DFT results

* orthorhombic Al2GaBAs4 [No. 25]: PBEsol heat of formation -0.19 eV per atom